Computed values

Q: What does r2SCAN+rVV10 give for the reaction O-Ta(NMe2)4* → O-TaH(NMe2)3* + MeN=CH2 (β-hydride elimination; following O-H* + Ta(NMe2)5 → O-Ta(NMe2)4* + HNMe2; the grafted Ta is bonded to one O of the surface) on α-cristobalite SiO2(101) slab with 4.9 single Si–OH groups per square nanometer of surface (computational cell spanning 1.63 nm^2)?
A: The length of the newly formed Ta–H bond in the product is 1.76 Å.